First-principles data

the reaction W(CH3)* → W* + CH3* on Si-terminated tetragonal WSi2(112) precovered with 4.8 CH per nm², 1.24 nm² cell by rev-vdW-DF2 (remark: this method missed its lab check on clean surfaces' barriers; the layer rearranges into a higher form than its reference, and a lower one may exist; the surface itself rearranges; only an estimate, as no saddle converged) → E_a of the reverse step, with the products adsorbed apart as the reference 1.63 eV
OH on β-Si3N4(10-10) with surface coverages of 4.5 NH2/nm² and 4.5 NH/nm², adsorbed without dissociation, 0.76/nm² by r²SCAN+rVV10 (remark: at best metastable, as a reacted form is lower in r2SCAN+rVV10; a bond of the surface opens) → deformation energy of the surface 5.05 eV, adsorbate deformation energy 0.02 eV, interaction energy of the deformed adsorbate and surface -6.29 eV, E_ads,nl (nonlocal dispersion part of the adsorption energy) -0.08 eV, ΔZPE of adsorption 0.16 eV, harmonic wavenumber of the highest-frequency adsorbate mode 3055 cm^-1
SiFN(CH3)2* → SiN(CH3)2* + F* on the Si-terminated Mo5Si3(110) surface by rev-vdW-DF2 (remark: not checked against measurements) → reaction energy with each species adsorbed separately 0.23 eV
Ge(110) covered by 1 ML H (one per top Ge atom), etch step Cl2(g) → Cl (on a further H) + Cl (on the site's own Ge and its neighbour Ge), with the surface's Ge-Ge (the named bond) and Ge-Ge and Ge-H parted, which frees HCl (the first reaction of Cl2 near the Ge-Ge back bond of (*Ge)(*GeH)GeCl2; once the site has reacted with 1 HCl), lateral cell area of 1.36 nm² by transition-state theory on r²SCAN+rVV10 (remark: this method missed its lab check on barriers; a lower path may exist; another bond may react more easily) → log10 of the rate per vacant site in s⁻¹ for barrier crossing from the gas phase, 1 Torr and 25 °C 1.8, log10 of the rate per vacant site in s⁻¹ for barrier crossing from the gas phase, 1 Torr and 250 °C 2.2, log10 of the rate per vacant site in s⁻¹ for barrier crossing from the gas phase, 1 Torr and 600 °C 2.5, log10 k (k in s⁻¹) at 25 °C, starting from the adsorbed state 7.3, log10 k (k in s⁻¹) at 250 °C, starting from the adsorbed state 9.5, log10 k (k in s⁻¹) at 600 °C, starting from the adsorbed state 10.6
gas-phase ligand exchange PtH2(MeCp)(CH3) + AlH3 → PtH3(MeCp) + AlH2(CH3) by PW6B95-D3(BJ)//ωB97X-D3(BJ) (remark: not checked against measurements) → heat of reaction ΔH at 298 K -65.8 kJ mol⁻¹
polar orthorhombic (Pca21) Hf0.75Zr0.25O2 with Si on 3.12% of the cation sites, stress-free, one quasi-random Hf23Zr8SiO64 cell, single domain, axis 1 the long one and 3 along the polarization as counted from fluorite by HSE06 hybrid DFT (remark: not checked against measurements) → piezoelectric tensor component e33 -1.56 C/m², piezoelectric tensor component e31 -2.35 C/m², piezoelectric tensor component e32 -1.51 C/m², piezoelectric tensor component e15 -0.54 C/m², piezoelectric tensor component e24 0.69 C/m²
α-quartz SiO2(0001), geminal silanol density 9.7 nm⁻², loaded with 5.6 nm⁻² HCl, one impact of a neutral 25 eV Ar atom, impinging along the normal, aimed 0.1 Å from the highest Si, with the line 1.22 Å from an Cl atom 0.6 Å over the top and 0.10 Å from an Si atom 1.1 Å under the top, surface at 0 K by r²SCAN molecular dynamics (remark: not checked against measurements; one trajectory, not a mean) → off-normal exit angle of the reflected Ar projectile 14 degrees, scattering angle θ of reflected argon (from the direction of incidence) 166 degrees
MgO (Fm-3m, cubic), Hg_Mg, spin state with total moment 0 μB for defect charge 0 and 1 μB for defect charge -1 by DD-r²SCAN (remark: from an extrapolated curve; such barriers missed their lab check, and real ones can be far lower) → classical barrier for electron capture at charge state 0 (configuration-coordinate diagram) 0.04 eV